DFT results

Formula; Space group; System; Method; Remark; Result
LuAP (LuAlO3); P21/m; -; MACE-MPA-0 (machine-learned potential); without LO-TO splitting; highest-frequency Γ mode without LO–TO splitting 754 cm-1
EuAgTeF; P4/nmm; -; HSE06; -; total magnetic moment per atom 1.75 μ_B/atom
Ba2ZrPbO6; Fm-3m; +1% strain along the [111] axis, no transverse cell relaxation; HSE06+BSE; -; RI at 589 nm (incl. excitons) 2.239
RbTlCuAuI4; C2; -1% uniaxial strain parallel to [100]; HSE06; -; "strain energy Es 0.175 meV per atom; tension-positive uniaxial stress -0.133 GPa"
InAl6Sb3As4; C2/m; -; AM05; doubtful: it includes the strain energy of another functional's geometry; formation energy from the elements -0.07 eV atom⁻¹
VMnAl2; F-43m; -3% uniaxial strain parallel to [110]; PET-OMat-S (machine-learned potential); without LO-TO splitting; highest-frequency Γ mode without LO–TO splitting 407 cm-1
TiSi3C4; Pmm2; -0.5% biaxial strain in the (001) plane; PBEsol; -; calculated lowest direct band-gap energy E_dir 1.426 eV
rock-salt TaC; Fm-3m; -1% biaxial strain in the (110) plane; AM05; -; calculated electronic band gap 0.00 eV
VCdBr4; C2/m; -; HSE06+D3(BJ); without LO-TO splitting; highest-frequency Γ mode without LO–TO splitting 240 cm-1
HfZr3C2N2; Cmmm; -; PBEsol; -; ρ(300 K) 12.7 μΩ·cm
gallium tantalate (GaTaO4); C2/m; -; vdW-DF; doubtful: it includes the strain energy of another functional's geometry; formation energy from the elements -2.55 eV atom⁻¹
AgSeO3; P21/m; +4.5% biaxial strain in the (001) plane; HISS; -; lowest zone-centre optic mode frequency (negative when imaginary) -324.7 cm-1
CaF2-type nickel disilicide; -; (110)-plane biaxial strain: +0.75%; r2SCAN; -; "average DOS within approximately ±0.2 eV of the Fermi level 0.274 states/eV per atom; average vF 6.616 10⁵ m/s; strain energy Es 1.390 meV per atom; average of the two in-plane principal stresses (tension taken as positive) 2.170 GPa"
silver thiophosphate (Ag3PS4); Pmn21; +1.5% biaxial strain parallel to (001), zero out-of-plane strain; HSE06; without LO-TO splitting; highest-frequency Γ mode without LO–TO splitting 539 cm-1
Sn2As2Te5; P-3m1; -; LDA; without LO-TO splitting; highest-frequency Γ mode without LO–TO splitting 183 cm-1
ordered In0.25Al0.75Sb; P3m1; -; PBEsol; -; volume 30.4 Å³/atom